Crystal & Symmetry & System & Method & Result \\
\hline
Co2Ti5 & C2/c & +2% strain along the [010] axis, no transverse cell relaxation & DFT-r2SCAN & mean nearest-neighbour distance 2.345 Å; min. Co–1NN distance 2.323 Å; first-shell Co bond distance (max.) 2.900 Å \\
CoNiSi2 & P21 & strained +1.8% in shear between [010] and [001] & DFT-r2SCAN & mean nearest-neighbour distance 2.313 Å; min. Si–1NN distance 2.286 Å; first-shell Si bond distance (max.) 2.777 Å \\